compound, system, theory, remark, result
"amorphous Si₂₈B₆P₄O₇₅ (BPSG, 3 B : 2 P : 14 Si)", "one triplet O2 molecule, at one cell's lowest site, centred 3.01 Å from the nearest atom of the undisturbed glass, closest contact O to O 3.05 Å, at rest", r²SCAN+rVV10, the glass is a bond-switching model; the search can miss sites where the gas takes an electron or reacts, highest harmonic frequency of the guest (host atoms fixed) 1620 1/cm; 2nd highest harmonic frequency from the guest-only partial Hessian 120 1/cm; 3rd largest harmonic wavenumber of the guest species with the host immobilized 100 1/cm; 4th highest harmonic frequency from the guest-only partial Hessian 70 1/cm; 5th highest harmonic frequency from the guest-only partial Hessian 60 1/cm; 6th highest harmonic frequency from the guest-only partial Hessian 40 1/cm
amorphous SiO2, "one Xe atom, at one cell's lowest site, centred 3.63 Å from the nearest atom of the undisturbed glass, closest contact Xe to O 3.64 Å, at rest", r²SCAN+rVV10, a learned potential made the glass, highest harmonic frequency of the guest (host atoms fixed) 30 1/cm; 2nd highest harmonic frequency from the guest-only partial Hessian 20 1/cm; 3rd largest harmonic wavenumber of the guest species with the host immobilized 20 1/cm
a-SiBCN containing 8 at.% H (Si₂₈B₂₄N₅₄C₈H₁₀ cell), "one Ar atom, at one cell's lowest site, centred 3.13 Å from the nearest atom of the undisturbed glass, closest contact Ar to H 3.15 Å, at rest", r²SCAN+rVV10, the glass is a bond-switching model; bonds of the glass change; counted from a lower form of the glass, highest harmonic frequency of the guest (host atoms fixed) 100 1/cm; 2nd highest harmonic frequency from the guest-only partial Hessian 80 1/cm; 3rd largest harmonic wavenumber of the guest species with the host immobilized 50 1/cm
organosilicate glass (SiCOH) with CH3/Si = 1 (Si₂₂C₂₂O₃₃H₆₆ model), "one HF molecule, at one cell's bottleneck, centred 1.32 Å from the nearest atom of the undisturbed glass, closest contact H to O 1.54 Å, at the transition state", r²SCAN+rVV10, the glass is a bond-switching model; a lower path may be missing, highest harmonic frequency of the guest (host atoms fixed) 3260 1/cm; 2nd highest harmonic frequency from the guest-only partial Hessian 880 1/cm; 3rd largest harmonic wavenumber of the guest species with the host immobilized 750 1/cm; 4th highest harmonic frequency from the guest-only partial Hessian 260 1/cm; 5th highest harmonic frequency from the guest-only partial Hessian 180 1/cm
"organosilicate glass (SiCOH) in porous form (methyl:Si = 2:3, cell formula Si₂₇C₁₈O₄₅H₅₄)", "one H2 molecule, at one cell's lowest site, centred 3.04 Å from the nearest atom of the undisturbed glass, closest contact H to O 2.78 Å, at rest", r²SCAN+rVV10, the glass is a bond-switching model, highest harmonic frequency of the guest (host atoms fixed) 4350 1/cm; 2nd highest harmonic frequency from the guest-only partial Hessian 280 1/cm; 3rd largest harmonic wavenumber of the guest species with the host immobilized 180 1/cm; 4th highest harmonic frequency from the guest-only partial Hessian 160 1/cm